Computed values

orthorhombic Cs2PdBi2(010) slab (Cmcm, #63), slab thickness = 15.1 Å / DFT (PBEsol) / surface formation energy 0.14 J/m2
stannite copper cadmium tin selenide, Pt_Cu, 1 out of 8 / HSE06 hybrid DFT / calculated energy of the lowest unoccupied state relative to the highest occupied state 0.000 eV
monoclinic ordered Ga0.8Al0.2As(010) slab (Cm, #8), slab thickness = 6.0 Å / DFT-LDA (remark: doubtful: it includes the strain energy of another functional's geometry) / surface formation energy 0.90 J/m2
orthorhombic Rh5Ga2Ge (Pbam, #55), Ga_Rh[0] (next to 4 Ga, 1 Ge and 8 Rh), 32-atom supercell, elemental reference states / DFT (PBEsol) / energy of formation -0.12 eV
triclinic MgPb3S3Se (P1, #1), V_Pb[0] (site 1 of 3), cell size N_atoms = 32 / r2SCAN meta-GGA / mean radial displacement of the defect's first coordination shell (positive outward) 0.093 Å / maximum host-atom displacement 0.141 Å
hexagonal LiBeAs(11-20) slab (P6_3mc, #186), slab thickness = 3.8 Å / HSE06+BSE / binding energy Eb of the lowest-energy direct exciton 0.854 eV / energy of the lowest optically active exciton 1.344 eV
monoclinic cesium tetrafluoroaurate(III) (CsAuF4) (C2/m, #12), Mg_Au (site 2 of 2), 1 out of 4 / r2SCAN meta-GGA / calculated largest Eg near the Fermi energy 3.071 eV / calculated energy of the lowest unoccupied state relative to the highest occupied state 0.000 eV
hexagonal NbAu2 (P6/mmm, #191), Pd_Au, 1 out of 18 / r2SCAN+rVV10 / substitution energy E_sub -0.61 eV